First-principles data

DFT (LDA) run on Zr5TaSi4 [P4/m, #83] (remark: doubtful: it includes the strain energy of another functional's geometry) finished: formation enthalpy = -0.91 eV atom⁻¹
PET-OMat-S (machine-learned potential) run on Ba4Sn2Bi5 [P2/m, #10] finished: polycrystalline shear modulus in the Voigt-Reuss-Hill approximation = 11.62 GPa, Hill Young's modulus EH = 30.78 GPa, ν (Hill average) = 0.325, longitudinal sound speed in the polycrystalline material = 2.513 km s⁻¹, aggregate shear-wave velocity VS = 1.281 km s⁻¹, Debye temperature (elastic) = 126.0 K